- CuSO4 (space group Pnma), (110) surface, ending in O over 2 O: r2SCAN outer atoms move out from slab middle (O) 0.03 Å
- BaCo(SeO3)2 (space group Pnma, no. 62), (101) facet, Ba termination above 2 O: r2SCAN+U outer atoms move out from slab middle (Ba) -0.53 Å
- Ca2Au3GaAl4 (space group P-4m2, no. 115), (112) facet, AuAl termination above Ca2AuGaAl2: r2SCAN outer atoms move out from slab middle (Al) -0.16 Å, outer atoms move out from slab middle (Au) -0.31 Å
- β-iron disilicide, (110) facet, Si termination above Si and Si: r2SCAN outer atoms move out from slab middle (Si) -0.17 Å
- K3BAs2 (space group C2/c, no. 15), (001) facet, K termination above As: r2SCAN+rVV10 outer atoms move out from slab middle (K) -0.16 Å
- SrTi(PO4)2 (space group C2/c, no. 15), (311) facet, a half layer of O termination above a half layer of O and O: r2SCAN outer atoms move out from slab middle (O) -0.17 Å
- Ca3Ti2O7 (space group I4/mmm, no. 139), (001) facet, O termination above Ca: r2SCAN outer atoms move out from slab middle (O) -0.01 Å
- MnSn(BO3)2 (space group R-3), (10-14) surface, ending in O over O and MnSnB2O2: r2SCAN+U outer atoms move out from slab middle (O) -0.10 Å
- LaPtGa (space group Pnma, no. 62), (001) facet, Ga termination above Pt: r2SCAN outer atoms move out from slab middle (Ga) -0.06 Å
- Ba3Te4O11 (space group P-1, no. 2), (01-1) facet, O termination above O, a half layer of O, Te and Te: r2SCAN outer atoms move out from slab middle (O) -0.31 Å
- TaPtTe5 (space group Cmcm, no. 63), (010) facet, Te termination above 2 Te: r2SCAN+rVV10 outer atoms move out from slab middle (Te) -0.01 Å
- MnFe(BO3)2 (space group P-1, no. 2), (102) facet, O termination above O and MnFeB2O2: r2SCAN+U outer atoms move out from slab middle (O) -0.10 Å